With r²SCAN+rVV10//rev-vdW-DF2, we obtain for MoCp(NO) adsorbed on Mo(110) (remark: the same calculation in rev-vdW-DF2 missed its lab check) an E_form (ref. Mo(s), CH4(g), NH3(g), H2O(g), H2(g)) of 5.57 eV.